Simulation summary

Calculations on Ba2SrCaS4 in P2/m (+0.75% uniaxial strain along [100]) with HSE06 hybrid DFT yield a maximum distance from S to its first-shell neighbors of 3.187 Å and an average transverse strain of -0.198 %. Calculations on Pb2Sn2HgS5 in Cm, #8 (under biaxial strain of +1.5% in the (010) plane) with HSE06 hybrid DFT yield a maximum distance from S to its first-shell neighbors of 3.266 Å and a strain perpendicular to the (010) plane of -0.865 %. With r2SCAN+D3(BJ), we obtain for Mo3S3Se2Te in Cm (-0.75% biaxial strain in the (001) plane) a maximum distance from S to its first-shell neighbors of 2.411 Å and a strain perpendicular to the (001) plane of 0.444 %. Calculations on BaLaAgS3 in Cmcm, #63 (uniaxial [001] strain of -1.5%) with HSE06 hybrid DFT yield a maximum distance from S to its first-shell neighbors of 3.137 Å and an average transverse strain of 0.350 %. With r2SCAN meta-GGA, we obtain for Ag2B2TeS2Se in C2, #5 (under biaxial strain of +2.4% in the (001) plane) a maximum distance from S to its first-shell neighbors of 1.947 Å and a strain perpendicular to the (001) plane of -2.205 %. With DFT (PBEsol), we obtain for Ag2SiS3 in Cc, #9 (under an applied pressure of 2 GPa) a maximum distance from S to its first-shell neighbors of 2.502 Å and a ΔV/V of -3.007 %. Calculations on Cs3TaS2Se2 in Fmm2, #42 (under biaxial strain of +1% in the (001) plane) with HSE06 hybrid DFT yield a maximum distance from S to its first-shell neighbors of 2.253 Å and a strain perpendicular to the (001) plane of -0.482 %. Calculations on α-SnS in Pnma, #62 (under biaxial strain of -3.6% in the (010) plane) with r2SCAN meta-GGA yield a maximum distance from S to its first-shell neighbors of 2.655 Å and a strain perpendicular to the (010) plane of 2.178 %. With r2SCAN meta-GGA, we obtain for Sr2Ga2Al2TeS7 in Cm (+2.4% uniaxial strain along [100], other dimensions held) (remark: doubtful: two programs disagree under PBEsol) a maximum distance from S to its first-shell neighbors of 2.307 Å. With r2SCAN+D3(BJ), we obtain for Hf2GeS4Se2 in Cm, #8 (under uniaxial strain of -1.5% in the [010] direction, other dimensions fixed) (remark: doubtful: two programs disagree under rVV10) a maximum distance from S to its first-shell neighbors of 2.556 Å. Calculations on CsVS2 in C2/c, #15 (uniaxial [010] strain of -1%) with DFT (PBEsol) yield a maximum distance from S to its first-shell neighbors of 2.223 Å and an average transverse strain of 0.240 %. With r2SCAN meta-GGA, we obtain for ScBi2SbS6 in P1, #1 (uniaxial [001] strain of -1.2%) a maximum distance from S to its first-shell neighbors of 3.240 Å and an average transverse strain of 0.366 %. With HSE06+D3, we obtain for HfS3 in P2_1/m, #11 (uniaxial [100] strain of +3%) a maximum distance from S to its first-shell neighbors of 2.754 Å and an average transverse strain of -0.389 %. Calculations on SbSBr in C2/m, #12 (under an applied pressure of 2 GPa) with HSE06+D3 yield a maximum distance from S to its first-shell neighbors of 2.618 Å and a ΔV/V of -9.767 %. With r2SCAN meta-GGA, we obtain for Pb4SSe2Te in P2/m, #10 (under biaxial strain of +0.8% in the (001) plane) a maximum distance from S to its first-shell neighbors of 3.087 Å and a strain perpendicular to the (001) plane of -0.830 %. Calculations on chalcostibite CuSbS2 (uniaxial [100] strain of +1.2%) with HSE06 hybrid DFT yield a maximum distance from S to its first-shell neighbors of 2.429 Å and an average transverse strain of -0.215 %. With r2SCAN meta-GGA, we obtain for MgIn2SeS3 in P1 a maximum distance from S to its first-shell neighbors of 2.487 Å. With r2SCAN meta-GGA, we obtain for In2S3 in C2/m, #12 (under biaxial strain of +2% in the (001) plane) a maximum distance from S to its first-shell neighbors of 2.848 Å and a strain perpendicular to the (001) plane of -1.029 %. With DFT (PBEsol), we obtain for WAlS4 in Cmmm, #65 a maximum distance from S to its first-shell neighbors of 2.494 Å. With HSE06 hybrid DFT, we obtain for Ti2Sn2Te3SSe4 in P1 a maximum distance from S to its first-shell neighbors of 2.428 Å. Calculations on HfSn2S4Se2 in Cm, #8 (under biaxial strain of -1.2% in the (001) plane) with r2SCAN+D3(BJ) yield a maximum distance from S to its first-shell neighbors of 2.660 Å and a strain perpendicular to the (001) plane of 0.772 %. With HSE06+D3, we obtain for HfZrS3Se in Pm, #6 (uniaxial [001] strain of -2%) a maximum distance from S to its first-shell neighbors of 2.558 Å and an average transverse strain of 0.330 %. With r2SCAN meta-GGA, we obtain for LaYTl2S4 in P2/m (+1.6% biaxial strain in the (001) plane) a maximum distance from S to its first-shell neighbors of 3.343 Å and a strain perpendicular to the (001) plane of -1.346 %. Calculations on K2ThCu2S4 in C2/m (at 6 GPa) with HSE06 hybrid DFT yield a maximum distance from S to its first-shell neighbors of 2.377 Å and a ΔV/V of -10.84 %. With HSE06 hybrid DFT, we obtain for In2BiSbS6 in Pmn2_1, #31 a maximum distance from S to its first-shell neighbors of 3.149 Å. With DFT (PBEsol), we obtain for MnP-type VS (under biaxial strain of +0.5% in the (001) plane) a maximum distance from S to its first-shell neighbors of 2.467 Å and a strain perpendicular to the (001) plane of -0.442 %. With r2SCAN meta-GGA, we obtain for Cs5K3S2Se2 in Cm, #8 (uniaxial [100] strain of -2.4%) a maximum distance from S to its first-shell neighbors of 3.607 Å and an average transverse strain of 0.916 %. Calculations on KSnS3 in P-1 (-4.5% biaxial strain in the (001) plane) with r2SCAN meta-GGA yield a maximum distance from S to its first-shell neighbors of 2.543 Å and a strain perpendicular to the (001) plane of 4.709 %. With HSE06 hybrid DFT, we obtain for Pt2SeS in Fmmm, #69 (uniaxial [100] strain of -1.5%) a maximum distance from S to its first-shell neighbors of 2.358 Å and an average transverse strain of 0.316 %. Calculations on PdPtSn2S8 in P-1 (+1.2% biaxial strain in the (100) plane) with r2SCAN+D3(BJ) yield a maximum distance from S to its first-shell neighbors of 2.572 Å and a strain perpendicular to the (100) plane of -1.039 %. With r2SCAN+D3(BJ), we obtain for Ta6Te3S in Amm2, #38 (uniaxial [010] strain of -3%) a maximum distance from S to its first-shell neighbors of 2.609 Å and an average transverse strain of 1.037 %. With r2SCAN+rVV10, we obtain for orthorhombic GeS (uniaxial [001] strain of -0.8%) a maximum distance from S to its first-shell neighbors of 2.438 Å and an average transverse strain of 0.173 %.